Simulation summary

Formula & Symmetry & System & Theory & Result \\
\hline
thortveitite-type In2Ge2O7 & - & B-for-Ge substitution (B_Ge), sublattice concentration 1/6 & r2SCAN & substitution energy 0.92 eV \\
WCo2Ni & I4/mmm & (100) surface, 9.0 Å film & r2SCAN+rVV10 & γ_surf 3.79 J/m2 \\